Calculations on a Ca-on-Zr substitution (CaZr) in baddeleyite (zirconium dioxide) (charge -1, spin 1/2, about C1 symmetry, nucleus: Zr with 7 O at 2.05 to 2.24 Å, 2.22 Å from the atom with the most spin) with HSE (remark: this charge is never the stable one; the isotropic part is numerically unsure by about 3 MHz; the isotropic part lacks core polarization) yield an isotropic component of the ⁹¹Zr hyperfine tensor of 9.85 MHz.
Calculations on the Y-Mg pair (YHf–MgHf) in HZO in Pc (polar orthorhombic phase, Hf and Zr in alternate (001) planes, charge 0, spin 1/2, about C1 symmetry, nucleus: Zr with 7 O at 2.06 to 2.27 Å, 2.1 Å from the atom with the most spin) with DD-PBE0 on HSE06 geometries (remark: a lower, rearranged state exists; the isotropic part is numerically unsure by about 3 MHz; the isotropic part lacks core polarization) yield an isotropic component of the ⁹¹Zr hyperfine tensor of 8.55 MHz.